Computed values

Task: estimate the binary-encounter-Bethe (BEB) theory on Hartree-Fock orbitals with an ωB97M-V threshold result for gaseous NH2I (name: iodoamine) (remark: this method missed its lab check).
Answer: peak total electron-impact ionization cross section 7.75 Å²